{"formula": "CoIr₂Ru₃ (10-10)", "sg": "P-3m1, trigonal", "case": "4.6 Å thin film", "xc": "BEEF-vdW", "workfunction [eV]": 5.0}
{"formula": "RhNiCu2", "sg": "R-3m", "case": "(11-20) surface, 5.1 Å film", "xc": "DFT (r2SCAN)", "workfunction [eV]": 4.4}
{"formula": "Au₈Ge (1 1 0)", "sg": "I4/mmm, tetragonal", "case": "12.3 Å thin film", "xc": "DFT-PBEsol", "workfunction [eV]": 5.1}
{"formula": "Ag₂Al₂Cu (11-20)", "sg": "R3m, rhombohedral", "case": "4.3 Å thin film", "xc": "HISS", "workfunction [eV]": 4.2}
{"formula": "LaPd₂Sb₂Zr", "case": "film, in (11-20) orientation,, slab thickness of about 9 Å, indexed in the ordered cell, La atoms nearest the surface replaced with Gd", "xc": "DFT (r2SCAN)", "remark": "doubtful: the cells may be in different spin or electronic states, so their differences needn't come from the stated change", "workfunction [eV]": 4.0}
{"formula": "Al₂Au₂Sr (1 0 0)", "sg": "I4/mmm, tetragonal", "case": "8.6 Å thin film", "xc": "v2-sregTM", "workfunction [eV]": 3.8}
{"formula": "Au₃Mg₂SnSr₃ (0 1 0)", "sg": "Amm2, orthorhombic", "case": "13.5 Å thin film", "xc": "vdW-DF2", "workfunction [eV]": 2.1}
{"formula": "CdF₆K₂Na (1 0 0)", "sg": "I4/m, tetragonal", "case": "12.0 Å thin film", "xc": "hybrid DFT (HSE06)", "workfunction [eV]": 8.7}
{"formula": "Ga₄ScTa₂", "case": "film, in (101) orientation,, thickness t ≈ 13 Å (ordered-cell indices)", "xc": "DFT-PBEsol", "workfunction [eV]": 4.6}
{"formula": "Pd₅Rh (1 0 0)", "sg": "Cmmm, orthorhombic", "case": "7.7 Å thin film", "xc": "SG4", "workfunction [eV]": 5.0}
{"formula": "AlCaSiZn₂ (1 0 0)", "sg": "I-4m2, tetragonal", "case": "10.0 Å thin film", "xc": "DFT (r2SCAN)", "workfunction [eV]": 3.8}
{"formula": "CaCu₄P₂ (0 0 1)", "sg": "P4₂/mnm, tetragonal", "case": "7.5 Å thin film", "xc": "BLYP", "remark": "doubtful", "workfunction [eV]": 3.9}
{"formula": "SiTaV (1 0 0)", "sg": "P4/nmm, tetragonal", "case": "5.3 Å thin film", "xc": "MS0", "workfunction [eV]": 4.4}
{"formula": "MoTaW₂ (1 1 0)", "sg": "Fm-3m, cubic", "case": "4.5 Å thin film", "xc": "r2SCAN+SOC", "workfunction [eV]": 4.6}
{"formula": "Ni2SeTe2", "sg": "P-1", "case": "(001) surface, 9.9 Å film", "xc": "r2SCAN+rVV10", "workfunction [eV]": 4.8}
{"formula": "GaPtSr (11-20)", "sg": "P-6m2, hexagonal", "case": "8.6 Å thin film", "xc": "hybrid DFT (HSE06)", "workfunction [eV]": 3.3}
{"formula": "TaIrGe", "sg": "F-43m", "case": "(110) surface, 12.6 Å film", "xc": "DFT (r2SCAN)", "workfunction [eV]": 4.5}
{"formula": "Cu₂Pt₃W (1 1 0)", "sg": "P4/mmm, tetragonal", "case": "5.9 Å thin film", "xc": "DFT (LDA)", "workfunction [eV]": 5.2}
{"formula": "Ag₅ScY₄ (1 1 0)", "sg": "P4/mmm, tetragonal", "case": "7.4 Å thin film", "xc": "DFT-PBEsol", "workfunction [eV]": 3.3}
{"formula": "Zr2VSe6", "case": "neutral V-on-Zr antisite in a sheet, 36-atom cell", "xc": "HISS", "remark": "doubtful: this k-mesh is coarse for a metal", "workfunction [eV]": 6.6}
{"formula": "Ti2Ni", "sg": "I4/mmm", "case": "(110) surface, 12.6 Å film", "xc": "r2SCAN+rVV10", "workfunction [eV]": 4.1}
{"formula": "TiCo2Sn", "sg": "P4/mmm", "case": "(110) surface, 8.7 Å film", "xc": "DFT (LDA)", "remark": "doubtful", "workfunction [eV]": 4.3}
{"formula": "AgAl₂Au₂La (11-20)", "sg": "P-3m1, trigonal", "case": "11.0 Å thin film", "xc": "r2SCAN+SOC", "workfunction [eV]": 4.0}
{"formula": "As₂Ta", "case": "film, in (101) orientation,, thickness of about 10 Å, with substitution of the outermost As by Ge", "xc": "N12", "workfunction [eV]": 4.3}